DFT results

| crystal | symmetry | case | theory | remark | result |
|---|---|---|---|---|---|
| ScGe2SbTe5 | P3m1 | titanium-for-scandium substitution, 1 in 4 | LDA | - | net spin moment of the cell 0.997 μB; largest spin moment on one atom 0.614 μB |
| CrO3 (chromium oxide) | Ama2 | phosphorus-for-oxygen substitution (site 3 of 3), under -1.2% of biaxial strain in the (001) plane, 16.7% P | LDA | - | net spin moment of the cell 5 μB; largest spin moment on one atom 2.463 μB |
| CdCl2-type NiCl2 | - | selenium-for-chlorine substitution, under -4.5% of biaxial strain in the (0001) plane, 12.5% Se | PBEsol+SOC | - | net spin moment of the cell 6.985 μB; largest spin moment on one atom 1.413 μB |
| Pt-Au compound Pt7Au | Fm-3m | nickel-for-platinum substitution (next to 12 Pt), 1 in 28 | GGA-PBEsol | doubtful | net spin moment of the cell 1.758 μB; largest spin moment on one atom 0.643 μB |
| ScInSi2O7 | C2 | zinc-for-indium substitution, 1 in 4 | r²SCAN | - | net spin moment of the cell 1 μB; largest spin moment on one atom 0.126 μB |
| Ge3Si3N8 | C2 | aluminum-for-silicon substitution (site 2 of 2), 1 in 6 | LDA | - | net spin moment of the cell 1 μB; largest spin moment on one atom 0.045 μB |
| GeSc2Te4 | - | antimony-for-germanium substitution in a sheet, 1 in 4 | GGA-PBEsol | doubtful: the moment doesn't fit the electron count, so bands are partly filled on this k-mesh | net spin moment of the cell 0.770 μB; largest spin moment on one atom 0.055 μB |
| CaSO4 | Pmn21 | neutral calcium monovacancy, 24-atom cell | vdW-DF-cx | - | net spin moment of the cell 2 μB; largest spin moment on one atom 0.327 μB |
| ferroselite (FeSe2) | - | antimony-for-selenium substitution, 1 in 16 | GGA-PBE | doubtful: the moment doesn't fit the electron count, so bands are partly filled on this k-mesh | net spin moment of the cell 0.832 μB; largest spin moment on one atom 0.182 μB |
| Li2MnN2 | P-3m1 | neutral Mn vacancy, 45-atom cell | GGA-PBEsol | - | net spin moment of the cell 20 μB; largest spin moment on one atom 2.364 μB |
| Ga3Al9O16N2 | P1 | close pair | r²SCAN+D3(BJ) | - | net spin moment of the cell 2 μB; largest spin moment on one atom 0.672 μB |
| SiSn | F-43m | neutral silicon monovacancy, 32-atom cell | GGA-PBEsol | doubtful: the moment doesn't fit the electron count, so bands are partly filled on this k-mesh | net spin moment of the cell 0.662 μB; largest spin moment on one atom 0.030 μB |
| GeSi2N4 | P21/m | neutral hydrogen interstitial defect, 28-atom cell | GGA-PBE | doubtful: the moment doesn't fit the electron count, so bands are partly filled on this k-mesh | net spin moment of the cell 0.833 μB; largest spin moment on one atom 0.144 μB |
| ilmenite-type ZnGeO3 | - | chromium-for-germanium substitution, 25% Cr | r²SCAN | - | net spin moment of the cell 2 μB; largest spin moment on one atom 2.205 μB |
| BiSbTe3 | - | Mn substituting for Bi in a sheet, 1 in 4 | r²SCAN | - | net spin moment of the cell 4 μB; largest spin moment on one atom 3.926 μB |
| ScInGa2O6 (scandium indium gallium oxide) | R3 | tin-for-gallium substitution (site 2 of 2), 25% Sn | r²SCAN | doubtful | net spin moment of the cell 0.080 μB; largest spin moment on one atom 0.024 μB |
| Zr3Si3N8 | R3 | C substituting for N (next to 3 Si), 1 in 16 | GGA-PBE | - | net spin moment of the cell 1 μB; largest spin moment on one atom 0.392 μB |
| K3Cl2Br | P-6m2 | neutral K vacancy (next to 6 Cl), 24-atom cell | PW91 | doubtful: the moment doesn't fit the electron count, so bands are partly filled on this k-mesh | net spin moment of the cell 0.826 μB; largest spin moment on one atom 0.090 μB |
| Li2TaNbO6 (lithium tantalum niobium oxide) | R3 | neutral lithium monovacancy (site 2 of 2), 40-atom cell | PW91 | - | net spin moment of the cell 1 μB; largest spin moment on one atom 0.067 μB |
| K2Sn2O3 (potassium tin oxide) | I213 | indium-for-tin substitution, 1 in 8 | LDA | doubtful | net spin moment of the cell 0.407 μB; largest spin moment on one atom 0.152 μB |
| Zr3S2Se4 | P-3m1 | neutral zirconium monovacancy (next to 6 Se), 36-atom cell | r²SCAN+D3(BJ) | doubtful: the moment doesn't fit the electron count, so bands are partly filled on this k-mesh | net spin moment of the cell 0.714 μB; largest spin moment on one atom 0.105 μB |
| KMgScN2 (potassium magnesium scandium nitride) | P-4m2 | neutral magnesium monovacancy, 40-atom cell | optB88-vdW | - | net spin moment of the cell 2 μB; largest spin moment on one atom 0.195 μB |
| Al2BN3 | - | neutral Al vacancy in a sheet, 24-atom cell | GGA-PBEsol | - | net spin moment of the cell 3 μB; largest spin moment on one atom 0.414 μB |
| LuSi2NbO8 | I-4m2 | iron-for-silicon substitution (site 1 of 2), 1 in 6 | r²SCAN | doubtful | net spin moment of the cell 2 μB |